[transition-state theory on r2SCAN+rVV10] bare W(110) surface, reaction [C8H17S]* + MoCl5 → Cl* + [C8H17S]MoCl4 at a full inhibitor layer of 1-octanethiol (bound by OctSH → C8H17S* + ½ H2; 6.1 per nm²), 1.48 nm² surface unit cell, gas-phase pressure of 10 Pa (remark: not checked against measurements; a higher saddle may lie on the way; from a constrained structure, not a true saddle; the top may be a constrained point on the way into the layer; with estimated vibrations): log10 of the reaction probability per collision (400 °C) = -17.5
[transition-state theory on rev-vdW-DF2//r2SCAN+rVV10] clean (100) surface of TiN, reaction [C6H13S]* + Mo(CO)6 → [C6H13S]Mo(CO)5* + CO at a full inhibitor layer of hexanethiol (bound by HexSH → C6H13S* + ½ H2; 5.6 per nm²), 1.78 nm² surface unit cell, gas-phase pressure of 10 Pa (remark: not checked against measurements; from a constrained structure, not a true saddle; with estimated vibrations): log10 of the reaction probability per collision (250 °C) = -63.3